Calculated properties

With rev-vdW-DF2, we obtain for a 3-atom W cluster on Si(100)-(2×1), with one Cl on each dimer atom (lowest form found, including any reaction with the surface) (remark: the same calculation in r2SCAN+rVV10 missed its lab check; it reacts with the surface, and a lower structure may well be missing) an energy per atom relative to the bulk metal of 1.94 eV and a binding energy per atom against free atoms (positive if bound) of 6.79 eV. Calculations on a 5-atom Co cluster on β-Si3N4(10-10) with 4.5 NH2 and 4.5 NH per nm² (lowest form found, unreacted with the surface) with rev-vdW-DF2 (remark: the same calculation in r2SCAN+rVV10 missed its lab check; rests on an intact structure that is metastable against reacting with the surface) yield an energy per atom relative to the bulk metal of 2.08 eV, a binding energy per atom against free atoms (positive if bound) of 3.09 eV and an energy to split into adsorbed clusters of 3 and 2 atoms of 2.98 eV.